Simulation summary

4H-SiC in P63mc, #186, aluminum at the silicon position neighboring silicon on the carbon site, on the quasi-cubic site of C and the quasi-cubic site of Si, net spin 0 μB at charge +1 and 1 μB at charge 0 / DD-r2SCAN (remark: such values missed their lab check) / vertical emission energy if radiative (electron capture at charge +1) 2.22 eV / vertical photoionization energy (electron release from charge 0) 3.16 eV / vertical emission energy if radiative (hole capture at charge 0) 0.34 eV / vertical photoionization energy (hole release from charge +1) 1.28 eV
anatase TiO2 in I41/amd, Ni on Ti's site, net spin 2 μB at charge +2 and 1 μB at charge +1 / r2SCAN meta-GGA (remark: the same atoms are lower as another defect; one charge would lose its carrier to a band; such energies were too low in their lab check) / vertical emission energy if radiative (electron capture at charge +2) 1.69 eV